Crystal  Symmetry  Case  Functional  Result
CsNaS  No. 131  -  GAM  computed E_g^dir 1.401 eV
K2MgH3F  No. 71  +2% biaxial strain in the (001) plane, other dimensions held  r2SCAN+D3(BJ)  lowest optical phonon frequency at Γ (imaginary shown as negative) 110.8 cm⁻¹; average high-frequency dielectric constant 2.610; long-wavelength index of refraction (isotropic average) 1.615
Hf8Co2MgAg  I4/mmm  -  r2SCAN  crystallographic density D_x 11.89 g cm⁻³; mean nearest-neighbor separation 2.913 Å; lattice parameter along the a axis 4.482 Å; unit-cell parameter c 23.33 Å; mean Ag–neighbor distance (12 nearest neighbors) 3.119 Å; mean Mg–neighbor distance (12 nearest neighbors) 3.119 Å
MgLaPd2  No. 166  -  PBEsol  near-Fermi-level density of states (DOS, window half-width ≈ 0.2 eV) 0.476 states/eV per atom; Fermi-surface average of v_F 5.073 10⁵ m/s; Hill-averaged shear modulus G_H 29.94 GPa; isotropic Young's modulus in the Voigt–Reuss–Hill (VRH) scheme 79.42 GPa; elastic tensor component C11 121.0 GPa; elastic tensor component C12 56.17 GPa
ZnIn2PbCl6  No. 146  -  HSE06  average volume per atom 29.3 Å³/atom
half-Heusler TiCoSb  -  -  r2SCAN  computed band-gap energy 1.20 eV
Hf3ZrPd8  Immm  -  r2SCAN  computed band-gap energy 0.00 eV
VTl2F4  No. 139  -  LDA  near-Fermi-level density of states (DOS, window half-width ≈ 0.2 eV) 0.540 states/eV per atom; spin polarisation in the vicinity of the Fermi level 70.63 %; largest local spin magnetic moment μ_spin 2.310 Bohr magnetons